DFT results

ordered Sb2Te2Se0.5S0.5 (P2/m, monoclinic) by r²SCAN+D3(BJ) -> frequency of the lowest Γ-point optical mode (negative values denote imaginary frequencies) 42.15 cm⁻¹
K3HCl2 (P-3m1, trigonal), [11-20] axis strained uniaxially by +1.5% by DFT (PBEsol) -> frequency of the lowest Γ-point optical mode (negative values denote imaginary frequencies) 65.29 cm⁻¹, ε∞ (isotropic average) 2.507, n∞ (orientational average) 1.583
InCd2LiS4 (I-42m, tetragonal) by SevenNet-0 (machine-learned potential) -> frequency of the lowest Γ-point optical mode (negative values denote imaginary frequencies) 64.54 cm⁻¹
Ga2SbSe (P4/mmm, tetragonal) by DFT (LDA) -> frequency of the lowest Γ-point optical mode (negative values denote imaginary frequencies) -55.85 cm⁻¹